formula, case, functional, remark, Al 2p3/2 core-electron binding energy (CEBE) from the adsorbate-free substrate's vacuum level on a scale anchored to one measured line [eV]
amorphous Al2O3 with 7.2 OH per nm², "Al atom (bonded to 3 C, and to O of the surface) of intact adsorbed AlMe3, coverage 0.90 per nm²", r2SCAN ΔSCF on r2SCAN+rVV10 geometries, "its lab check passed, but had no case like this; one small patch, and a learned potential made the glass; the surface is metastable, as it has a lower form; its calibration, in a metal, may not carry over; at best metastable, as a reacted form is lower; a bond of the surface opens", 77.00